Simulation summary

When HgAlSF (P3m1) is calculated with rVV10, the E_form is -1.57 eV per atom.